{"formula": "Ti4Os5Al", "sg": "P4/mmm, #123", "case": "(111) facet", "xc": "DFT (r2SCAN)", "surface energy [J m⁻²]": 3.2}
{"formula": "C8N2F4", "sg": "P212121", "case": "(101) surface", "xc": "r²SCAN+rVV10", "surface energy [J m⁻²]": 0.2}
{"formula": "Sc2Ir3Al", "sg": "Cmmm, #65", "case": "(100) facet", "xc": "DFT (r2SCAN)", "surface energy [J m⁻²]": 2.2}
{"formula": "NbRhSi", "sg": "Pnma, #62", "case": "(111) facet", "xc": "DFT (r2SCAN)", "surface energy [J m⁻²]": 2.7}
{"formula": "LaMg4Cu", "sg": "P-62m, #189", "case": "(22-41) facet", "xc": "DFT (r2SCAN)", "surface energy [J m⁻²]": 1.0}
{"formula": "Bi(N3)3", "sg": "P-1, #2", "case": "(10-1) facet", "xc": "r²SCAN+D4", "surface energy [J m⁻²]": 0.3}
{"formula": "SrCdBi2", "sg": "I4/mmm", "case": "(118) surface", "xc": "r²SCAN+rVV10", "surface energy [J m⁻²]": 0.7}
{"formula": "Cu2ZnGeSe2S2", "sg": "Pmn2_1, #31", "case": "(110) facet", "xc": "DFT (r2SCAN)", "surface energy [J m⁻²]": 0.3}
{"formula": "Cu2CdGeSeS3", "sg": "Cm, #8", "case": "(010) facet", "xc": "DFT (r2SCAN)", "surface energy [J m⁻²]": 0.6}
{"formula": "In3SbTe3", "sg": "Cm, #8", "case": "(511) facet", "xc": "r²SCAN+rVV10", "surface energy [J m⁻²]": 0.5}
{"formula": "Mg6Ge2Si", "sg": "Immm, #71", "case": "(013) facet", "xc": "DFT (r2SCAN)", "surface energy [J m⁻²]": 0.7}
{"formula": "Gd(OH)3", "sg": "P63/m", "case": "(21-30) surface", "xc": "DFT (r2SCAN)", "surface energy [J m⁻²]": 0.4}
{"formula": "Al2AsP", "sg": "P-4m2, #115", "case": "(100) facet", "xc": "DFT (r2SCAN)", "surface energy [J m⁻²]": 0.9}
{"formula": "RbLa2Ti2NbO10", "sg": "P4mm, #99", "case": "(001) facet", "xc": "DFT (r2SCAN)", "surface energy [J m⁻²]": 0.3}
{"formula": "Ga2Te5", "sg": "I4/m, #87", "case": "(100) facet", "xc": "r²SCAN+rVV10", "surface energy [J m⁻²]": 0.3}
{"formula": "Nb3Si", "sg": "I-4, #82", "case": "(210) facet", "xc": "DFT (r2SCAN)", "remark": "perhaps lowered by a distortion", "surface energy [J m⁻²]": 2.3}